BiSnSe (R3m, No. 160) was studied in r2SCAN+rVV10, where its average QTAIM charge of Bi equals 0.05 e, its average QTAIM charge of Sn equals 0.80 e and its average QTAIM charge of Se equals -0.85 e. Within DFT-r2SCAN, Hf6ZrIn (Amm2) is found to have a mean atomic volume of 22 Å^3/atom.